First-principles data

Compound  System  Functional  Remark  Thermodynamic charge transition level ε(0/-1) referenced to the GaN valence band maximum [eV]  Thermodynamic charge transition level ε(-1/-2) referenced to the GaN valence band maximum [eV]  Thermodynamic charge transition level ε(-2/-3) referenced to the GaN valence band maximum [eV]
gallium vacancy near the heterointerface of pseudomorphic Al0.5Ga0.5N grown on GaN(0001)  GaN side of interface 2, the N-face (000-1) of GaN facing Al0.5Ga0.5N, 1.6 Å in, 4 N neighbours  HISS  one site in one model; the same calculation in HSE06 missed its lab check  1.73  2.20  2.69